## MnIrB (P-62m)
DFT (r2SCAN) results
magnetization M: 0.00 Bohr magnetons per atom

## monoclinic VPO5 (C2/c)
DFT (r2SCAN) results
formation enthalpy: -2.14 eV atom⁻¹
experiment: VPO5 (phase not stated): formation enthalpy -1658.5 kJ/mol, or -2.4556 eV/atom (298 K)

## cubic Th2Mo2O7 (Fd-3m)
r2SCAN+U results
calculated direct gap E_g^dir: 2.93 eV

## monoclinic LaBiRuO5 (P21/c)
r2SCAN+rVV10 results
remark: the magnetic order is undecided
magnetization M: 0.25 Bohr magnetons per atom

## ScNiCuGa (F-43m), (110) surface, no spin
DFT (r2SCAN) results
surface formation energy: 1.42 J/m^2

## monoclinic NiSc2Se5 (P21/m)
r2SCAN+rVV10 results
ρ_calc: 5.01 g cm⁻³
energy above the convex hull of competing phases: 69 meV/atom
energy of cohesion: 4.65 eV atom⁻¹
density of states at the Fermi level: 0.18 per eV per atom

## Ti4FeCoRh4Sn4 (P-42m)
DFT (r2SCAN) results
formation enthalpy: -0.61 eV atom⁻¹

## hexagonal TcRu3 (P63/mmc)
DFT (r2SCAN) results
formation enthalpy: -0.07 eV atom⁻¹

## orthorhombic NiCoO3 (Fddd)
r2SCAN+U results
K_0: 140 GPa

## ZrTiWO7 (P21/c)
r2SCAN+rVV10 results
formation enthalpy: -3.05 eV atom⁻¹

## orthorhombic Be4BP (Pnma)
DFT (r2SCAN) results
K_0: 122 GPa

## TaN2 (P-6m2)
DFT (r2SCAN) results
ρ_calc: 11.02 g cm⁻³
energy above the convex hull of competing phases: 563 meV/atom
density of states at the Fermi level: 0.03 per eV per atom